Simulation summary

## Nb$_{3}$Co$_{20}$C$_{6}$ (Fm$\bar{3}$m, #225)
DFT-PBE results
lattice constant a: 10.45 Å